Relaxed structures from a DFT study of interstitial H near the interface of amorphous HfO2 on monolayer WS2

They can include metastable forms and reference structures, such as a clean host or a free molecule. Learned potentials proposed many of the starting structures, and made any amorphous part.

A periodic cell (H9Hf46O96S32W16, net moment 1 μB), relaxed in r2SCAN+rVV10:
199
Lattice="12.6808 0 0 0 10.9819 0 0 0 19.6542" pbc="T T T"
S 7.614 1.427 1.448
S 1.322 1.402 1.514
S 4.478 1.411 1.529
S 2.901 4.145 1.541
S 6.065 4.148 1.512
S 9.258 4.126 1.514
S 12.42 4.129 1.513
S 1.336 6.885 1.503
S 4.476 6.918 1.538
S 7.658 6.902 1.488
S 10.838 6.865 1.466
S 12.458 9.639 1.48
S 2.927 9.653 1.511
S 6.079 9.665 1.531
S 9.278 9.682 1.52
S 10.828 1.39 1.556
W 9.242 5.978 3.048
W 10.897 8.685 3.03
W 2.893 0.494 3.089
W 6.09 0.517 3.089
W 12.447 0.451 3.076
W 9.133 0.56 3.075
W 1.317 3.226 3.096
W 4.489 3.24 3.092
W 7.65 3.219 3.068
W 10.836 3.237 3.096
W 2.909 5.979 3.091
W 6.08 5.989 3.067
W 12.417 5.974 3.059
W 1.34 8.717 3.061
W 4.502 8.744 3.091
W 7.665 8.729 3.055
S 1.299 1.39 4.643
S 10.802 1.375 4.647
S 6.086 4.166 4.635
S 9.237 4.16 4.638
S 12.416 4.166 4.645
S 1.324 6.891 4.637
S 4.508 6.903 4.641
S 7.673 6.907 4.617
S 10.821 6.881 4.605
S 2.909 9.636 4.647
S 9.281 9.631 4.56
S 12.442 9.604 4.612
S 4.484 1.407 4.654
S 7.616 1.444 4.705
S 2.914 4.151 4.664
S 6.103 9.648 4.651
H 9.062 10.106 6.65
H 11.355 7.414 6.854
H 8.979 3.407 7.163
O 2.307 1.776 7.311
O 12.037 2.647 7.352
H 6.299 5.404 7.373
O 12.168 7.501 7.372
O 9.223 10.73 7.372
O 12.007 10.744 7.367
Hf 10.737 1.216 7.538
O 1.605 4.755 7.635
O 6.68 6.274 7.571
O 3.631 6.609 7.623
O 5.316 3.833 7.823
O 4.39 9.692 7.775
O 8.914 2.834 7.949
O 1.96 9.774 8.027
O 5.26 1.034 8.167
Hf 3.289 0.427 8.263
Hf 1.052 2.901 8.305
Hf 3.625 4.753 8.313
O 11.014 4.985 8.403
Hf 12.675 9.266 8.405
O 7.63 8.896 8.489
Hf 6.639 2.583 8.641
Hf 0.099 5.829 8.61
Hf 3.271 8.189 8.653
Hf 6.062 10.122 8.796
O 1.307 7.509 9.105
O 7.51 0.63 9.258
Hf 7.205 6.961 9.288
O 10.749 8.84 9.44
Hf 9.137 10.037 9.412
O 10.39 0.761 9.451
O 9.13 6.422 9.461
O 2.939 3.196 9.564
O 7.463 4.439 9.583
Hf 9.603 4.395 9.647
O 5.323 8.055 9.589
O 0.339 1.588 9.731
O 0.588 4.299 9.941
H 12.296 2.208 10.069
O 2.975 0.274 10.245
O 3.704 5.563 10.184
O 0.46 9.764 10.343
O 5.945 2.524 10.489
O 12.187 6.571 10.488
O 11.139 3.152 10.642
O 5.693 10.589 10.688
O 3.069 8.327 10.775
O 8.457 8.532 10.88
O 8.534 2.645 11.012
Hf 10.217 7.347 10.985
O 6.489 6.218 11.152
Hf 0.861 7.986 11.209
Hf 1.1 0.529 11.319
Hf 4.618 6.981 11.346
O 8.848 10.912 11.342
Hf 7.053 1.032 11.415
Hf 10.235 1.537 11.38
O 10.257 5.321 11.413
Hf 2.916 3.987 11.465
Hf 6.818 4.142 11.58
Hf 12.203 4.699 11.694
Hf 3.995 10.206 11.793
O 1.521 5.433 11.999
O 1.8 2.297 12.153
O 11.638 8.297 12.166
O 11.995 0.744 12.283
O 4.858 4.236 12.289
O 5.184 8.653 12.497
O 2.063 10.227 12.52
Hf 8.263 9.286 12.792
O 4.526 0.628 13
O 6.841 2.41 13.031
O 8.17 4.664 13.048
O 9.288 7.381 13.017
O 1.504 7.887 13.059
O 3.758 6.571 13.174
O 7.078 10.842 13.156
O 9.764 1.679 13.347
O 12.298 3.574 13.401
O 12.173 6.142 13.648
O 9.941 9.827 13.572
O 2.776 4.041 13.71
Hf 1.794 6.079 14.027
Hf 11.052 7.935 14.118
Hf 11.158 0.359 14.218
Hf 1.32 2.611 14.198
O 6.004 5.977 14.209
Hf 8.503 3.011 14.324
Hf 5.869 0.882 14.448
Hf 8.042 6.282 14.41
Hf 5.036 7.795 14.364
O 7.185 8.313 14.403
Hf 1.6 9.446 14.432
Hf 4.633 4.484 14.481
O 12.239 9.586 14.605
O 1.689 0.546 14.695
O 3.544 9.104 14.889
O 4.76 2.495 15.136
Hf 11.546 4.779 15.196
O 9.975 6.158 15.159
O 12.42 1.771 15.393
O 0.928 4.573 15.355
O 1.363 7.538 15.407
O 10.161 3.274 15.486
O 7.771 4.528 15.522
O 3.419 5.827 15.508
O 7.484 1.772 15.553
O 5.706 10.281 15.66
O 10.142 0.552 15.866
O 9.904 8.711 15.913
O 2.243 2.602 16.144
O 11.964 6.596 16.381
O 5.241 7.798 16.388
O 7.846 6.926 16.489
O 5.27 4.5 16.606
Hf 7.079 8.886 16.633
O 1.622 9.676 16.68
Hf 1.259 0.728 16.756
Hf 3.89 9.516 16.893
Hf 11.194 2.104 17.09
Hf 4.219 2.473 17.114
Hf 10.148 7.112 17.145
O 11.804 4.116 17.183
O 8.06 10.527 17.187
O 3.326 0.538 17.315
Hf 1.206 3.998 17.333
Hf 0.805 7.742 17.28
O 12.047 0.127 17.437
Hf 7.19 5.072 17.356
Hf 10.23 10.187 17.415
Hf 7.719 1.55 17.542
Hf 3.789 5.997 17.481
O 3.053 7.918 17.826
O 5.775 1.581 17.93
O 1.598 5.939 17.871
O 0.515 2.227 18.04
O 11.579 8.456 17.971
O 7.828 3.435 18.138
O 3.231 4.014 18.068
O 9.724 1.272 18.234
O 9.141 5.66 18.249
O 5.647 9.432 18.161
O 8.917 8.506 18.276
O 5.659 6.067 18.527
H 5.843 10.262 18.62
H 9.506 4.909 18.734
H 5.818 6.77 19.169
H 8.803 8.391 19.227

A periodic cell (H9Hf46O96S32W16, charge +1), relaxed in HSE06+D3(BJ):
199
Lattice="12.6808 0 0 0 10.9819 0 0 0 19.6542" pbc="T T T"
S 1.254 1.388 1.519
S 4.414 1.394 1.519
S 7.587 1.392 1.509
S 10.771 1.399 1.538
S 2.833 4.128 1.533
S 6 4.13 1.513
S 9.189 4.123 1.52
S 12.356 4.125 1.514
S 1.26 6.878 1.499
S 4.408 6.893 1.53
S 7.587 6.882 1.502
S 10.767 6.87 1.491
S 2.849 9.639 1.507
S 6.001 9.636 1.529
S 9.177 9.648 1.523
S 12.362 9.638 1.486
W 9.174 5.967 3.048
W 12.357 5.966 3.049
W 1.26 8.71 3.043
W 10.781 8.706 3.031
W 2.835 0.477 3.073
W 6.004 0.479 3.07
W 9.17 0.486 3.067
W 12.355 0.465 3.067
W 1.252 3.214 3.08
W 4.424 3.219 3.074
W 7.59 3.223 3.059
W 10.772 3.231 3.081
W 2.837 5.966 3.068
W 6.006 5.967 3.059
W 4.422 8.719 3.073
W 7.584 8.707 3.056
S 1.24 1.375 4.616
S 4.422 1.389 4.624
S 7.583 1.399 4.619
S 10.754 1.386 4.621
S 2.845 4.14 4.627
S 6.011 4.143 4.612
S 9.171 4.148 4.615
S 12.356 4.158 4.619
S 1.256 6.886 4.605
S 4.427 6.882 4.615
S 7.593 6.882 4.603
S 10.758 6.881 4.581
S 2.83 9.622 4.615
S 6.012 9.627 4.625
S 9.187 9.602 4.57
S 12.361 9.602 4.584
H 9.03 10.142 6.682
H 11.298 7.425 6.876
O 2.558 1.995 7.151
H 8.986 3.438 7.179
O 12.063 2.6 7.332
O 11.888 10.7 7.266
O 12.13 7.508 7.352
O 9.152 10.802 7.37
Hf 10.711 1.229 7.55
H 6.308 5.44 7.452
O 6.717 6.307 7.585
O 1.598 4.814 7.71
O 3.637 6.641 7.682
O 5.332 3.896 7.846
O 4.316 9.806 7.841
O 8.929 2.846 7.942
O 1.907 9.799 7.956
Hf 1.131 2.837 8.184
Hf 3.124 0.512 8.323
O 5.183 1.1 8.286
Hf 3.63 4.773 8.353
O 10.997 5.004 8.403
Hf 12.644 9.312 8.379
O 7.572 8.989 8.517
Hf 0.062 5.871 8.573
Hf 3.239 8.253 8.642
Hf 6.594 2.604 8.692
Hf 5.986 10.218 8.875
O 1.266 7.558 9.062
O 7.501 0.68 9.284
O 1.087 1.18 9.281
Hf 7.196 7.056 9.287
O 10.713 8.852 9.409
Hf 9.109 10.076 9.418
O 10.464 0.757 9.453
O 9.103 6.449 9.458
O 2.918 3.245 9.594
O 7.471 4.413 9.607
O 5.301 8.102 9.592
Hf 9.571 4.438 9.668
H 12.233 3.566 9.931
O 0.411 4.101 9.875
O 3.752 5.517 10.242
O 3.168 0.184 10.333
O 0.419 9.766 10.321
O 12.251 6.539 10.487
O 5.955 2.547 10.557
O 11.081 3.234 10.666
O 3.051 8.292 10.751
O 5.78 10.577 10.805
O 8.47 8.558 10.882
O 8.558 2.662 11.048
Hf 10.223 7.384 10.952
O 6.491 6.232 11.123
Hf 1.178 0.553 11.174
Hf 0.879 8.028 11.177
Hf 4.625 7.007 11.314
O 8.886 10.937 11.338
Hf 10.294 1.556 11.363
O 10.253 5.393 11.42
Hf 7.102 1.067 11.456
Hf 3.024 3.929 11.52
Hf 6.859 4.162 11.611
Hf 12.176 4.769 11.851
Hf 4.037 10.211 11.891
O 1.53 5.288 11.985
O 1.848 2.268 12.14
O 11.65 8.28 12.139
O 12.052 0.782 12.201
O 4.93 4.194 12.362
O 5.208 8.614 12.52
O 2.037 10.196 12.459
Hf 8.282 9.297 12.799
O 9.296 7.407 13.022
O 1.522 7.827 13.024
O 4.547 0.644 13.079
O 6.891 2.42 13.079
O 8.218 4.672 13.077
O 3.784 6.526 13.144
O 7.136 10.863 13.194
O 9.825 1.692 13.334
O 12.306 3.536 13.429
O 12.17 6.093 13.607
O 9.979 9.83 13.552
O 2.837 3.996 13.735
Hf 1.857 6.048 14.005
Hf 11.059 7.957 14.081
Hf 11.217 0.368 14.163
Hf 1.369 2.569 14.183
O 6.052 5.95 14.221
Hf 8.559 3.014 14.332
Hf 8.083 6.286 14.434
Hf 5.049 7.734 14.359
O 7.202 8.309 14.414
Hf 1.624 9.419 14.383
Hf 5.926 0.886 14.479
Hf 4.691 4.452 14.506
O 12.277 9.585 14.545
O 1.735 0.513 14.678
O 3.573 9.078 14.846
O 4.828 2.486 15.193
Hf 11.589 4.764 15.231
O 10.032 6.169 15.155
O 0.972 4.549 15.337
O 12.479 1.739 15.381
O 1.364 7.505 15.367
O 10.215 3.262 15.504
O 7.838 4.533 15.547
O 3.479 5.836 15.489
O 7.548 1.779 15.574
O 5.724 10.285 15.681
O 10.227 0.527 15.834
O 9.999 8.693 15.892
O 2.295 2.565 16.13
O 12.017 6.512 16.439
O 5.258 7.795 16.385
O 7.881 6.941 16.509
O 5.318 4.512 16.629
Hf 7.08 8.895 16.617
O 1.668 9.643 16.64
Hf 1.309 0.694 16.736
Hf 3.91 9.488 16.862
Hf 11.259 2.066 17.075
Hf 4.261 2.422 17.145
Hf 10.213 7.105 17.14
O 11.87 4.06 17.191
O 8.11 10.505 17.17
O 3.359 0.508 17.327
Hf 1.266 3.96 17.314
Hf 0.864 7.702 17.257
O 12.101 0.109 17.442
Hf 7.235 5.069 17.37
Hf 10.293 10.169 17.373
Hf 7.774 1.539 17.546
Hf 3.834 5.973 17.475
O 3.079 7.896 17.815
O 1.67 5.899 17.86
O 11.663 8.433 17.949
O 5.83 1.541 17.961
O 0.587 2.191 18.029
O 3.281 3.976 18.064
O 9.772 1.251 18.213
O 7.845 3.423 18.163
O 9.202 5.647 18.246
O 5.661 9.45 18.156
O 9.035 8.513 18.287
O 5.693 6.072 18.547
H 5.834 10.327 18.522
H 9.571 4.874 18.679
H 5.853 6.812 19.137
H 8.943 8.396 19.234

A periodic cell (H9Hf46O96S32W16, charge +1), relaxed in HSE06+D3(BJ):
199
Lattice="12.6808 0 0 0 10.9819 0 0 0 19.6542" pbc="T T T"
S 1.285 1.344 1.531
S 4.441 1.347 1.53
S 7.612 1.345 1.512
S 10.803 1.351 1.542
S 2.861 4.082 1.546
S 6.026 4.086 1.517
S 9.22 4.078 1.52
S 12.389 4.079 1.524
S 1.291 6.831 1.514
S 4.433 6.848 1.542
S 7.614 6.836 1.506
S 10.801 6.823 1.496
S 2.877 9.594 1.521
S 6.027 9.588 1.538
S 9.207 9.598 1.528
S 12.396 9.592 1.496
W 9.203 5.92 3.05
W 10.812 8.659 3.036
W 2.863 0.432 3.087
W 6.032 0.433 3.078
W 9.198 0.439 3.068
W 12.386 0.419 3.077
W 1.281 3.168 3.095
W 4.453 3.174 3.083
W 7.619 3.177 3.059
W 10.801 3.184 3.085
W 2.866 5.918 3.083
W 6.036 5.921 3.065
W 12.386 5.918 3.061
W 1.289 8.663 3.056
W 4.45 8.673 3.086
W 7.612 8.66 3.061
S 1.27 1.331 4.633
S 4.451 1.345 4.636
S 10.78 1.338 4.624
S 7.614 1.355 4.622
S 2.877 4.091 4.641
S 6.045 4.097 4.617
S 9.199 4.102 4.616
S 12.381 4.108 4.631
S 1.284 6.838 4.619
S 4.46 6.834 4.626
S 7.624 6.835 4.607
S 10.784 6.835 4.586
S 2.858 9.576 4.63
S 6.043 9.581 4.634
S 9.216 9.556 4.571
S 12.388 9.556 4.592
H 8.998 10.07 6.679
H 11.329 7.37 6.838
H 9.003 3.361 7.143
O 2.465 1.977 7.265
O 12.14 7.462 7.349
O 11.882 10.593 7.286
O 12.058 2.51 7.358
H 6.283 5.4 7.428
O 9.142 10.73 7.361
Hf 10.709 1.148 7.541
O 1.573 4.707 7.629
O 6.696 6.267 7.556
O 3.598 6.59 7.628
O 5.306 3.851 7.8
O 8.938 2.781 7.916
O 4.26 9.75 7.856
O 1.856 9.726 8.101
O 5.144 1.054 8.276
Hf 3.58 4.709 8.274
O 10.995 4.935 8.339
Hf 3.074 0.47 8.356
Hf 1.032 2.806 8.361
Hf 12.597 9.205 8.403
O 7.54 8.947 8.497
Hf 0.074 5.761 8.555
Hf 6.56 2.563 8.666
Hf 3.237 8.165 8.674
Hf 5.953 10.181 8.852
O 1.266 7.45 9.102
O 7.477 0.644 9.252
Hf 7.19 7.013 9.255
O 10.447 0.683 9.441
O 1.041 1.082 9.361
O 9.102 6.402 9.437
Hf 9.068 10.035 9.414
O 10.715 8.836 9.45
O 2.977 3.209 9.616
O 7.463 4.369 9.563
Hf 9.58 4.362 9.604
O 5.274 8.043 9.591
O 0.594 4.229 9.936
O 3.685 5.574 10.155
O 3.172 0.168 10.362
O 12.13 6.473 10.431
O 5.938 2.524 10.534
O 0.339 9.641 10.491
O 11.102 3.164 10.576
O 3.029 8.24 10.799
O 5.792 10.529 10.785
O 8.451 8.521 10.867
O 8.546 2.629 11.013
Hf 10.186 7.303 10.964
H 12.187 9.575 11.007
O 6.509 6.204 11.09
Hf 0.96 7.656 11.239
Hf 1.247 0.612 11.273
Hf 10.287 1.545 11.32
Hf 4.646 6.946 11.337
O 8.855 10.916 11.318
Hf 7.073 1.05 11.444
Hf 2.933 4.059 11.44
O 10.222 5.291 11.4
Hf 6.846 4.144 11.568
Hf 12.155 4.634 11.625
O 1.488 5.583 11.928
Hf 4.059 10.181 11.898
O 1.803 2.357 12.128
O 11.675 8.24 12.094
O 12.052 0.736 12.171
O 4.872 4.296 12.268
O 5.243 8.586 12.498
O 2.12 10.304 12.543
Hf 8.283 9.307 12.778
O 4.622 0.66 13.011
O 6.877 2.449 13.044
O 9.308 7.407 13.002
O 8.184 4.697 13.051
O 1.542 7.94 13.079
O 3.771 6.563 13.181
O 7.164 10.887 13.209
O 9.84 1.725 13.298
O 12.344 3.626 13.379
O 9.994 9.847 13.502
O 2.763 4.11 13.662
O 12.223 6.205 13.699
Hf 1.796 6.125 14.045
Hf 11.077 7.983 14.073
Hf 11.204 0.398 14.153
Hf 1.349 2.656 14.196
O 6.038 5.982 14.211
Hf 8.563 3.051 14.293
Hf 8.079 6.308 14.42
Hf 5.053 7.779 14.367
O 7.211 8.332 14.405
Hf 1.634 9.501 14.422
Hf 5.928 0.931 14.466
Hf 4.637 4.525 14.454
O 12.278 9.626 14.531
O 1.732 0.594 14.699
O 3.588 9.132 14.854
O 4.792 2.546 15.125
Hf 11.586 4.829 15.213
O 10.03 6.226 15.155
O 12.461 1.808 15.357
O 0.961 4.596 15.357
O 1.373 7.577 15.419
O 7.545 1.832 15.544
O 10.215 3.314 15.458
O 7.851 4.567 15.529
O 3.445 5.861 15.507
O 5.733 10.325 15.67
O 10.208 0.573 15.812
O 9.998 8.742 15.881
O 2.288 2.646 16.134
O 5.263 7.836 16.392
O 12.013 6.554 16.486
O 7.874 6.973 16.494
O 5.308 4.543 16.598
Hf 7.09 8.934 16.616
Hf 1.317 0.765 16.747
O 1.673 9.714 16.664
Hf 3.919 9.546 16.872
Hf 11.248 2.121 17.051
Hf 4.266 2.509 17.106
Hf 10.2 7.155 17.139
O 11.85 4.106 17.181
O 8.107 10.559 17.153
O 3.37 0.577 17.309
Hf 1.249 4.025 17.334
Hf 7.231 5.103 17.347
Hf 0.853 7.762 17.291
O 12.095 0.168 17.413
Hf 10.287 10.22 17.36
Hf 7.772 1.589 17.516
Hf 3.828 6.024 17.48
O 3.084 7.951 17.824
O 5.827 1.607 17.916
O 1.662 5.959 17.889
O 0.577 2.248 18.033
O 11.634 8.504 17.957
O 7.852 3.467 18.148
O 3.278 4.036 18.067
O 9.768 1.302 18.194
O 9.189 5.694 18.242
O 5.671 9.508 18.154
O 8.992 8.56 18.261
O 5.695 6.091 18.538
H 5.847 10.387 18.512
H 9.561 4.919 18.669
H 5.864 6.809 19.151
H 8.891 8.47 19.21

A periodic cell (H9Hf46O96S32W16, net moment 1 μB), relaxed in HSE06+D3(BJ):
199
Lattice="12.6808 0 0 0 10.9819 0 0 0 19.6542" pbc="T T T"
S 1.334 1.396 1.538
S 4.489 1.4 1.54
S 7.659 1.396 1.521
S 10.851 1.402 1.545
S 6.073 4.137 1.529
S 9.265 4.127 1.528
S 12.439 4.129 1.53
S 1.341 6.88 1.52
S 7.659 6.885 1.512
S 10.848 6.872 1.5
S 2.927 9.645 1.526
S 6.077 9.642 1.543
S 12.445 9.643 1.499
S 9.258 9.652 1.53
S 2.911 4.135 1.556
S 4.484 6.899 1.552
W 10.861 8.71 3.04
W 2.911 0.483 3.095
W 6.08 0.485 3.087
W 9.247 0.49 3.074
W 12.434 0.47 3.082
W 1.33 3.219 3.103
W 4.5 3.226 3.096
W 7.667 3.228 3.069
W 10.849 3.234 3.09
W 2.914 5.971 3.093
W 6.084 5.973 3.076
W 9.251 5.971 3.055
W 12.434 5.968 3.067
W 1.338 8.714 3.061
W 4.5 8.724 3.092
W 7.663 8.712 3.065
S 1.316 1.381 4.641
S 4.499 1.395 4.646
S 7.664 1.405 4.63
S 10.829 1.39 4.628
S 6.093 4.148 4.629
S 9.249 4.153 4.622
S 12.428 4.158 4.638
S 1.329 6.891 4.627
S 4.507 6.888 4.637
S 7.675 6.889 4.615
S 10.832 6.885 4.591
S 2.907 9.625 4.633
S 6.094 9.631 4.64
S 9.268 9.607 4.577
S 12.437 9.606 4.598
S 2.922 4.144 4.652
H 9.034 10.107 6.695
H 11.249 7.424 6.967
O 2.53 2.104 7.248
H 8.985 3.411 7.153
O 11.845 10.662 7.252
O 12.042 2.571 7.395
O 12.121 7.514 7.361
O 9.114 10.788 7.367
H 6.278 5.428 7.464
Hf 10.69 1.206 7.562
O 1.57 4.765 7.647
O 6.717 6.286 7.57
O 3.619 6.593 7.669
O 5.315 3.879 7.83
O 4.3 9.784 7.827
O 8.922 2.816 7.914
O 1.896 9.744 7.898
Hf 3.078 0.513 8.287
O 5.168 1.089 8.265
Hf 3.574 4.706 8.314
Hf 1.042 2.857 8.376
O 10.976 5.021 8.351
Hf 12.643 9.298 8.374
O 7.541 8.977 8.508
Hf 0.081 5.83 8.593
Hf 3.23 8.218 8.625
Hf 6.574 2.586 8.681
Hf 5.955 10.213 8.87
O 1.266 7.534 9.072
O 1.135 1.017 9.172
O 7.484 0.668 9.281
Hf 7.178 7.047 9.277
O 10.682 8.836 9.41
Hf 9.084 10.052 9.42
O 10.439 0.727 9.457
O 9.082 6.437 9.453
O 2.914 3.208 9.634
O 7.478 4.377 9.591
Hf 9.589 4.427 9.619
O 5.278 8.077 9.581
O 0.507 4.272 9.904
O 3.719 5.512 10.205
O 3.16 0.174 10.307
O 0.398 9.743 10.323
H 12.393 2.19 10.449
O 5.944 2.533 10.548
O 12.2 6.571 10.485
O 11.065 3.214 10.657
O 3.039 8.289 10.749
O 5.765 10.564 10.801
O 8.437 8.538 10.876
Hf 10.209 7.362 10.952
Hf 1.134 0.563 11.136
O 8.549 2.623 11.062
O 6.471 6.21 11.101
Hf 0.861 8.009 11.181
Hf 4.599 6.982 11.3
O 8.877 10.914 11.342
Hf 7.097 1.054 11.448
Hf 10.303 1.53 11.372
O 10.251 5.356 11.383
Hf 2.981 3.966 11.51
Hf 6.849 4.146 11.587
Hf 12.2 4.711 11.689
Hf 4 10.199 11.865
O 1.526 5.356 12.002
O 1.82 2.271 12.126
O 11.624 8.282 12.151
O 12.027 0.698 12.265
O 4.909 4.208 12.341
O 5.184 8.6 12.503
O 2.007 10.23 12.453
Hf 8.263 9.285 12.79
O 9.275 7.388 13.013
O 1.52 7.857 13.027
O 4.52 0.618 13.076
O 6.861 2.413 13.072
O 8.194 4.667 13.067
O 3.767 6.518 13.146
O 7.12 10.856 13.191
O 9.806 1.673 13.339
O 12.309 3.561 13.385
O 12.181 6.127 13.636
O 9.945 9.812 13.572
O 2.806 3.996 13.725
Hf 1.808 6.056 13.999
Hf 11.053 7.933 14.08
Hf 11.185 0.338 14.18
Hf 1.332 2.575 14.158
O 6.03 5.953 14.223
Hf 8.541 3.007 14.314
Hf 5.021 7.736 14.342
Hf 8.06 6.28 14.424
O 7.181 8.307 14.407
Hf 1.606 9.438 14.375
Hf 5.898 0.887 14.458
Hf 4.659 4.458 14.481
O 12.256 9.564 14.579
O 1.71 0.521 14.684
O 3.557 9.092 14.844
O 4.804 2.494 15.175
Hf 11.575 4.77 15.184
O 10.005 6.169 15.154
O 0.949 4.55 15.332
O 12.448 1.743 15.374
O 1.368 7.524 15.371
O 10.195 3.268 15.478
O 7.819 4.528 15.54
O 3.451 5.829 15.488
O 7.528 1.779 15.565
O 5.713 10.297 15.686
O 10.184 0.533 15.854
O 9.955 8.7 15.913
O 2.268 2.573 16.127
O 11.998 6.534 16.414
O 5.239 7.803 16.372
O 7.853 6.94 16.505
O 5.294 4.508 16.627
Hf 7.062 8.898 16.6
Hf 1.287 0.705 16.732
O 1.656 9.656 16.651
Hf 3.891 9.494 16.857
Hf 11.23 2.077 17.062
Hf 4.238 2.437 17.128
Hf 10.194 7.104 17.135
O 11.84 4.074 17.17
Hf 0.844 7.713 17.247
O 8.081 10.502 17.209
O 3.343 0.519 17.323
Hf 1.234 3.969 17.302
O 12.077 0.116 17.441
Hf 7.21 5.069 17.356
Hf 10.268 10.171 17.387
Hf 7.753 1.544 17.532
Hf 3.808 5.973 17.463
O 3.066 7.898 17.816
O 1.641 5.907 17.857
O 5.809 1.562 17.953
O 0.555 2.203 18.027
O 11.645 8.434 17.955
O 3.253 3.983 18.062
O 9.749 1.272 18.223
O 7.825 3.43 18.161
O 9.178 5.651 18.248
O 5.643 9.433 18.159
O 9.022 8.502 18.306
O 5.67 6.085 18.541
H 5.83 10.303 18.531
H 9.546 4.862 18.651
H 5.829 6.872 19.066
H 8.925 8.351 19.246
